DFT results

With HSE06 (partly with r2SCAN force constants) + T-matrix and Boltzmann transport, we obtain for B_Ga in alpha-Ga2O3 in R-3c (charge +4, B relaxed off the site, no free-carrier scattering, 1e20 defects/cm³, averaged over directions) (remark: the same calculation in r2SCAN missed its lab check on dopants that give free carriers; the defect's scattering is probably a little low; rough, as an atom is too loosely held to be harmonic) a 300 K lattice thermal conductivity with phonon MFPs boundary-limited to 20 nm of 4.52 W m-1 K-1, a 300 K lattice thermal conductivity with phonon MFPs boundary-limited to 100 nm of 5.90 W m-1 K-1 and a 300 K lattice thermal conductivity with phonon MFPs boundary-limited to 1000 nm of 7.22 W m-1 K-1.

Calculations on the reaction HCOOH* → HCOO* + H* on Mo(321) precovered with 3.0 (CH3)3CN per nm² (1.67 nm² cell) with optB88-vdW//rev-vdW-DF2 (remark: the same calculation in rev-vdW-DF2 missed its lab check on clean surfaces' barriers; the layer has a lower arrangement that the search missed; counts from the reactant's rearranged layer; the search may have missed a lower arrangement of the layer; the clean surface's cell may differ in width) yield a change in apparent activation energy relative to the clean surface, both measured from the gas phase of 0.20 eV.

Calculations on the band of the Si-O stretch of O bonded to Hf and Si (one mode per cell) at the reacting site after the step O-H* + Si(nPr)Cl3 → O-Si(nPr)Cl2* + HCl on hydroxylated (-111) surface of monoclinic HfO2 with 2.3 terminal OH/nm² and 2.3 bridging OH/nm² (1.3 nm² cell) with r2SCAN+rVV10 (remark: not checked against measurements; the product may have lower forms) yield an absolute IR intensity A per cell (E-field perpendicular to the surface) of 78 km/mol.

Calculations on the first transition state in the aqueous cleavage of the In-O bond of In(OH)2(H2O)-OIn(OH)2(H2O) (a cluster model of In2O3) by HF2⁻ (3 further explicit waters, etchant at 1 mol/L, a path on which the metal first binds the new group; at this point: In-F forms and In-O breaks) with B3LYP-D4/C-PCM yield a length of the In–O bond to the leaving group of 2.139 Å, an imaginary frequency magnitude of 116 cm⁻¹, a bond-forming In–F distance of 2.584 Å and a forming bond–leaving group bond angle of 80 deg.

With r2SCAN with semicore states, we obtain for an O atom (bonded to 2 Ga and 1 Zn at 1.83 to 1.92 Å) in amorphous gallium zinc oxide with an atomic Ga:Zn ratio of 1:1 (defect-free, quenched sample 7) (remark: such values missed their lab check; a learned potential made the glass; the sign means little, as η is near 1) an electric quadrupole coupling constant C_Q of the O-17 nucleus of 4.22 MHz.

With r²SCAN, we obtain for a Ga atom (bonded to 4 O; 3.79 Å from the defect) at an O vacancy with one H 4.0 Å away (charge -1; as H on metal; the missing O was bonded to 1 In, 1 Ga and 1 Zn; the metals nearest to the vacant site are Ga at 1.4 Å, In at 1.7 Å, Zn at 2.2 Å, Zn at 3.3 Å and In at 3.5 Å) in amorphous InGaZnO4 (remark: such values missed their lab check; a learned potential made the glass; metals trap two of the electrons, and in HSE06 such forms are almost never as stable as charge +1) a gallium-71 quadrupolar coupling C_Q of -9.3 MHz and an asymmetry parameter η of the electric field gradient tensor of 0.64.

Calculations on the etch step *Ga + *NH2 + HF(g) + NH3(g) → *Ga-F + NH3(g) + NH3(g) (HF turning NH2 into NH3, with NH3 as the proton's relay) on (10-10) surface of GaN with one NH2 bonded to each outermost gallium atom and one H to each outermost nitrogen atom (0.99 nm² cell) with HSE06-D3(BJ)//r2SCAN+rVV10 (remark: not checked against measurements; a barrierless path may exist; a higher saddle may lie on the way; the saddle covers only a later part of the step) yield an activation energy relative to the start of the reaction path of 0.46 eV, a barrier height relative to the separated reactants of -0.99 eV and an overall barrier height (greatest energy of any state above any preceding one, desorption steps included) of 0.61 eV.

Calculations on reacted acetylacetone (enol) (split into C5H7O2 (on Sn) and H (on O)) on bare (110)-oriented surface of rutile-structured SnO2 (coverage 0.78 per nm²) with r2SCAN on r2SCAN+rVV10 geometries (remark: other products may be lower) yield an adsorbate-induced vacuum level shift relative to the adsorbate-free surface of -1.16 eV.

Calculations on the reaction I* + H* → HI(g) (recombinative desorption) at two neighbouring top atoms (Ge-I and Sn-H) on Ge(111) with H termination away from the reaction site (1.25 nm² cell) with HSE06-D3(BJ)//r2SCAN+rVV10 (remark: r2SCAN+rVV10 missed its lab check on barriers; no saddle was found) yield an E_a of 2.45 eV.

Calculations on solid Cr(C9H12O3)(CO)3 (C9H12O3 has SMILES COc1cc(OC)cc(OC)c1) (molecular crystal, space group R3c, 2 formula units per primitive cell) with r2SCAN-D4//rev-vdW-DF2 (remark: the same calculation in rev-vdW-DF2 missed its lab check on differences between like compounds) yield a sublimation energy excluding zero-point and thermal contributions of 130.6 kJ mol⁻¹, a molar enthalpy of sublimation at T = 298 K of 123.8 kJ mol⁻¹ and a change in D4 dispersion energy on sublimation (static, gas minus crystal) of 63.0 kJ mol⁻¹.

Calculations on an In atom (bonded to 6 O at 2.13 to 2.28 Å) (the lower in coupling of 2 such) in amorphous In-Zn oxide (In:Zn = 5:1) (defect-free, quenched sample 5) with LAK on r2SCAN geometries (remark: such values missed their lab check, which had only other elements; a learned potential made the glass) yield a ¹¹⁵In quadrupolar coupling constant C_Q of 50 MHz.

Calculations on the cobalt impurity atom on the (0001) facet of hexagonal Ru in P63/mmc (unreconstructed, with the B step (close-packed, with a triangular microfacet), on the vicinal (01-19) surface with terraces 10.5 Å wide on average, between A and B steps in turn, one Co per 8.1 Å of step, relative to Co in place of a top-layer Ru atom in the terrace's middle) with GGA-PBEsol (remark: not checked against measurements) yield a relative energy of the solute on a step-edge Ru lattice site of -0.16 eV, an E_site (solute replacing top-layer Ru at the step foot) of 0.20 eV, an E_site (solute adatom attached to the step, μ_Ru = E_bulk per atom) of 0.29 eV and an E_site (solute adatom on the terrace, μ_Ru = E_bulk per atom) of 1.01 eV.

With rev-vdW-DF2, we obtain for the reaction Ti(N(CH3)2)2(Cp)* → Ti(N(CH3)2)(Cp)* + N(CH3)2* on Si/Ti-terminated C54-TiSi2(131) (axes a < b < c) (remark: this method puts whole depositions too far uphill) a ΔE_rxn (species adsorbed separately) of -0.53 eV.

With r2SCAN+rVV10, we obtain for Hf0.5Zr0.5O2 + 18.8 at.% Eu (cation basis), orthorhombic Pbca, antipolar, with 4.69% of O sites empty to balance the dopant charge (stress-free, one quasi-random Hf13Zr13Eu6O61 cell) (remark: not checked against measurements; the polar phase is strongly distorted; a more distorted form of the stress-free polar phase is lower; the antipolar phase is strongly distorted; a more distorted form of the stress-free antipolar phase is lower) an energy relative to the polar orthorhombic Pca2_1 phase of -19.6 meV per formula unit.

With transition-state theory on RPBE with r2SCAN+rVV10's prefactor, we obtain for a single Al adatom at an A step (with a square microfacet) of Ir(111) (remark: the same calculation in r2SCAN+rVV10 missed its lab check on barriers; the prefactor is assumed, and may be tenfold off) a per-path rate constant for interlayer exchange down the step at 25 °C of 7500 s⁻¹, a per-path rate constant for interlayer exchange down the step at 100 °C of 440000 s⁻¹, a per-path rate constant for interlayer exchange down the step at 250 °C of 4.5e+07 s⁻¹ and a per-path rate constant for interlayer exchange down the step at 400 °C of 5.9e+08 s⁻¹.

Calculations on (111) cleavage with Ti replacing Rh atoms at the fracture plane in cubic Rh in Fm-3m (4.0 Ti per nm² or 1 per 4 primitive cells of the plane, neutral cell, cut between atomic planes 2.19 Å apart) with RPBE on rescaled r2SCAN geometries (remark: not checked against measurements; may be of another magnetic state) yield a relaxed work of separation W_sep (both surfaces combined) of 3.88 J/m2.